According to r2SCAN, a S atom occupying an O lattice site paired with an Y atom occupying a Hf lattice site in monoclinic HfO<sub>2</sub> (q = +1, 3-fold coordinated O site, host O–Hf bond lengths 2.04–2.14 Å) has a Bader charge of O (mean over 2 atoms 3.2 Å from the defect's centre) of -1.32 e, a Bader charge of O (one atom 3.3 Å from the defect's centre, the lower in value of 2 sorts there) of -1.37 e, a Bader charge of O (one atom 3.3 Å from the defect's centre, the higher in value of 2 sorts there) of -1.31 e, a Bader charge of Hf (one atom 3.4 Å from the defect's centre) of 2.61 e, a Bader charge of O (one atom 3.4 Å from the defect's centre) of -1.28 e and a Bader charge of O (one atom 3.7 Å from the defect's centre, the lower in value of 2 sorts there) of -1.35 e.

At the r2SCAN on r2SCAN+rVV10 geometries level, a surface O atom (bonded to H and Zr, and to C of the adsorbate; 0.8 Å above the adsorbate-free surface's top heavy atom) beside intact adsorbed MeCHO on hydroxylated monoclinic ZrO2(-111), with 4.5 bridging OH per nm² (coverage 0.75 per nm²) (remark: a bond of the surface opens) shows a Bader charge of O (ground state) of -1.21 e and a Bader charge of O (with the core hole, counting its charge) of -0.78 e.